1. a-La₁₄.₁Si₁₃.₃Al₁₁.₇O₅₁.₇N₉.₁: r²SCAN+rVV10 (remark: a learned potential made the glass; this method failed its lab check; its conductivities tend to be low) harmonic (Allen-Feldman) thermal conductivity at 100 K 0.370 W m-1 K-1, harmonic (Allen-Feldman) thermal conductivity at 150 K 0.509 W m-1 K-1, harmonic (Allen-Feldman) thermal conductivity at 200 K 0.607 W m-1 K-1, harmonic (Allen-Feldman) thermal conductivity at 250 K 0.677 W m-1 K-1, harmonic (Allen-Feldman) thermal conductivity at 400 K 0.794 W m-1 K-1, harmonic (Allen-Feldman) thermal conductivity at 500 K 0.833 W m-1 K-1
2. a-Al₂₆.₄La₁₃.₆O₆₀: r²SCAN+rVV10 (remark: a learned potential made the glass; this method failed its lab check; its conductivities tend to be low) harmonic (Allen-Feldman) thermal conductivity at 100 K 0.410 W m-1 K-1, harmonic (Allen-Feldman) thermal conductivity at 150 K 0.597 W m-1 K-1, harmonic (Allen-Feldman) thermal conductivity at 200 K 0.736 W m-1 K-1, harmonic (Allen-Feldman) thermal conductivity at 250 K 0.836 W m-1 K-1, harmonic (Allen-Feldman) thermal conductivity at 400 K 1.00 W m-1 K-1, harmonic (Allen-Feldman) thermal conductivity at 500 K 1.05 W m-1 K-1
3. amorphous Al52B25Si23 oxide: r²SCAN+rVV10 (remark: a learned potential made the glass; this method failed its lab check; its conductivities tend to be low) harmonic (Allen-Feldman) thermal conductivity at 100 K 0.422 W m-1 K-1, harmonic (Allen-Feldman) thermal conductivity at 150 K 0.614 W m-1 K-1, harmonic (Allen-Feldman) thermal conductivity at 200 K 0.757 W m-1 K-1, harmonic (Allen-Feldman) thermal conductivity at 250 K 0.861 W m-1 K-1, harmonic (Allen-Feldman) thermal conductivity at 400 K 1.04 W m-1 K-1, harmonic (Allen-Feldman) thermal conductivity at 500 K 1.10 W m-1 K-1
4. amorphous germanium-antimony-tellurium (34 at.% Ge, 12 at.% Sb and 54 at.% Te): r²SCAN+rVV10 (remark: a learned potential made the glass; this method failed its lab check; its conductivities tend to be low) harmonic (Allen-Feldman) thermal conductivity at 600 K 0.163 W m-1 K-1
5. a-Sb₂Te₃: r²SCAN+rVV10 (remark: a learned potential made the glass; this method failed its lab check; its conductivities tend to be low) harmonic (Allen-Feldman) thermal conductivity at 600 K 0.165 W m-1 K-1
6. a-Si₂₈.₁Y₈.₄O₅₂.₇N₁₀.₈: r²SCAN+rVV10 (remark: a learned potential made the glass; this method failed its lab check; its conductivities tend to be low) harmonic (Allen-Feldman) thermal conductivity at 100 K 0.395 W m-1 K-1, harmonic (Allen-Feldman) thermal conductivity at 150 K 0.553 W m-1 K-1, harmonic (Allen-Feldman) thermal conductivity at 200 K 0.666 W m-1 K-1, harmonic (Allen-Feldman) thermal conductivity at 250 K 0.749 W m-1 K-1, harmonic (Allen-Feldman) thermal conductivity at 400 K 0.899 W m-1 K-1, harmonic (Allen-Feldman) thermal conductivity at 500 K 0.954 W m-1 K-1
7. a-BN:H (64 at.% B, 29 at.% N and 7 at.% H, ρ = 3.092 g/cm³): r²SCAN+rVV10 (remark: a learned potential made the glass; the glass is under strong stress; this method failed its lab check; its conductivities tend to be low) harmonic (Allen-Feldman) thermal conductivity at 100 K 0.502 W m-1 K-1, harmonic (Allen-Feldman) thermal conductivity at 150 K 0.983 W m-1 K-1, harmonic (Allen-Feldman) thermal conductivity at 200 K 1.46 W m-1 K-1, harmonic (Allen-Feldman) thermal conductivity at 250 K 1.88 W m-1 K-1, harmonic (Allen-Feldman) thermal conductivity at 400 K 2.74 W m-1 K-1, harmonic (Allen-Feldman) thermal conductivity at 500 K 3.07 W m-1 K-1
8. a-SiC₀.₄₃₅N₀.₇₃₉ (ρ = 2.993 g/cm³): r²SCAN+rVV10 (remark: a learned potential made the glass; this method failed its lab check; its conductivities tend to be low) harmonic (Allen-Feldman) thermal conductivity at 600 K 1.85 W m-1 K-1
9. amorphous germanium-sulfur (26 at.% Ge and 74 at.% S): r²SCAN+rVV10 (remark: a learned potential made the glass; this method failed its lab check; its conductivities tend to be low) harmonic (Allen-Feldman) thermal conductivity at 600 K 0.191 W m-1 K-1
10. amorphous gallium-germanium-selenium (26 at.% Ga, 20 at.% Ge and 54 at.% Se): r²SCAN+rVV10 (remark: a learned potential made the glass; this method failed its lab check; its conductivities tend to be low) harmonic (Allen-Feldman) thermal conductivity at 100 K 0.195 W m-1 K-1, harmonic (Allen-Feldman) thermal conductivity at 150 K 0.214 W m-1 K-1, harmonic (Allen-Feldman) thermal conductivity at 200 K 0.222 W m-1 K-1, harmonic (Allen-Feldman) thermal conductivity at 250 K 0.226 W m-1 K-1, harmonic (Allen-Feldman) thermal conductivity at 400 K 0.231 W m-1 K-1, harmonic (Allen-Feldman) thermal conductivity at 500 K 0.232 W m-1 K-1
11. amorphous germanium-antimony-selenium (22 at.% Ge, 18 at.% Sb and 60 at.% Se): r²SCAN+rVV10 (remark: a learned potential made the glass; this method failed its lab check; its conductivities tend to be low) harmonic (Allen-Feldman) thermal conductivity at 600 K 0.158 W m-1 K-1
12. amorphous germanium-arsenic-tellurium-selenium (30 at.% Ge, 30 at.% As, 28 at.% Te and 12 at.% Se): r²SCAN+rVV10 (remark: a learned potential made the glass; this method failed its lab check; its conductivities tend to be low) harmonic (Allen-Feldman) thermal conductivity at 100 K 0.136 W m-1 K-1, harmonic (Allen-Feldman) thermal conductivity at 150 K 0.144 W m-1 K-1, harmonic (Allen-Feldman) thermal conductivity at 200 K 0.147 W m-1 K-1, harmonic (Allen-Feldman) thermal conductivity at 250 K 0.149 W m-1 K-1, harmonic (Allen-Feldman) thermal conductivity at 400 K 0.150 W m-1 K-1, harmonic (Allen-Feldman) thermal conductivity at 500 K 0.151 W m-1 K-1